DFT results

At the DFT (PBEsol) level, the Ga impurity on the (111) surface of copper (Fm-3m) (Ga adatom in a terrace hcp hollow of the unreconstructed stepped (332) surface, 11.7 Å terraces separated by close-packed B steps with triangular microfacets, one adatom per 7.6 Å of step) (remark: not checked against measurements; on a coarse k-mesh) shows an energy relative to the most stable adatom site on the terrace of 0.00 eV.
At the DFT (PBEsol) level, the Cu impurity on the (111) surface of cobalt (Fm-3m) (copper adatom in a threefold fcc hollow of the terrace, coverage of one atom per 7.3 Å of step, on unreconstructed vicinal (332) with terraces of width 11.3 Å and close-packed B steps exposing triangular microfacets) (remark: not checked against measurements; on a coarse k-mesh) shows an energy relative to the most stable adatom site on the terrace of 0.03 eV.